First-principles data

amorphous SiO2 with 4.1 OH/nm², reaction O-H* + HBpin → O-B(pin)* + H2 (HBpin = pinacolborane), 1.45 nm² cell, gas at 10 Pa | transition-state theory on ωB97M-V//r²SCAN+rVV10 (remark: r2SCAN+rVV10 missed its lab check on sticking probabilities; one patch of a glass that a learned potential made; the slab has a lower form) | log10 of the net rate per site in s⁻¹, ignoring competing reactions (150 °C): -6.9 | log10 of the net rate per site in s⁻¹, ignoring competing reactions (250 °C): -5.9 | log10 of the net rate per site in s⁻¹, ignoring competing reactions (350 °C): -5.3 | log10 of the net rate per site in s⁻¹, ignoring competing reactions (450 °C): -4.8